| crystal | space group | functional | formation energy per atom [eV/atom] |
|---|---|---|---|
| Li2Y14SnSi15 | Pmm2 | DFT (r2SCAN) | -0.81 |